We ran LDA on Ni2Cu3Al [Pm] and found that its net moment is 0.10 μB per atom. We ran LDA on a two-dimensional crystal of ZrVSe2Te2 and found that its net moment is 0.19 μB per atom. We ran r²SCAN on KBeMnF6 [P21/m] and found that its net moment is 0.00 μB per atom. We ran PBE+U on AgCrS2O8 [C2/m] and found that its net moment is 0.25 μB per atom. We ran GGA-PBE on CoF3 [Pm-3m] (remark: doubtful) and found that its net moment is 0.83 μB per atom. We ran r²SCAN on Mn2CoSn3O9 [C2/c] and found that its net moment is 0.00 μB per atom. When InFeO2 [Fddd] is calculated with PBE+U, the net moment is 0.00 μB per atom. We ran PBEsol+U on CrF3 [R-3c] (+2.4% biaxial strain in the (0001) plane) and found that its net moment is 0.75 μB per atom. We ran LDA on CaRuO2Se [P4/mmm] (at 5 GPa) (remark: doubtful) and found that its net moment is 0.00 μB per atom. When B2 FeRh [Pm-3m] is calculated with GGA-PBE, the net moment is 2.13 μB per atom. When it is measured, the saturation moment per atom is 1.85 μB (CsCl-type, polycrystal, 52.0 at.% Rh; high-temperature ferromagnetic phase, extrapolated to 0 K, magnetization). When Sr2FeCuO6 [Fm-3m] is calculated with GGA-PBE, the net moment is 0.34 μB per atom. When CsBaVF7 [Cmcm] is calculated with r²SCAN, the net moment is 0.10 μB per atom. When MnRhNiGe [F-43m] (on the lattice of MnRhNiSn) is calculated with r²SCAN, the net moment is 1.32 μB per atom. We ran vdW-DF2 on a two-dimensional crystal of MnLa2Se2Te2 and found that its net moment is 0.71 μB per atom. We ran r²SCAN on NiCoO2 [R-3m] (on the lattice of PtCoO2) and found that its net moment is 0.97 μB per atom. We ran GGA-PBE on V10CoBiSb4 [I422] and found that its net moment is 0.02 μB per atom. We ran LDA on Fe3Co3S8 [R-3m] (+3% biaxial strain in the (0001) plane) and found that its net moment is 0.27 μB per atom. We ran GGA-PBEsol on K2WCuF6 [Fm-3m] and found that its net moment is 0.30 μB per atom. When VCo2Ge [Fm-3m] is calculated with LDA, the net moment is 0.57 μB per atom. We ran vdW-DF-C09 on RbVMnO6 [Imma] and found that its net moment is 0.11 μB per atom. When Ni4O5 [Cmcm] is calculated with GGA-PBEsol, the net moment is 0.05 μB per atom. We ran PBE+U on orthorhombic perovskite LaCrO3 (spins alternating (001) planes) and found that its net moment is 0.00 μB per atom. When CdCuV2O7 [C2] is calculated with r2SCANh, the net moment is 0.09 μB per atom. When CaMnCo10 [P6/mmm] is calculated with rev-vdW-DF2, the net moment is 1.65 μB per atom.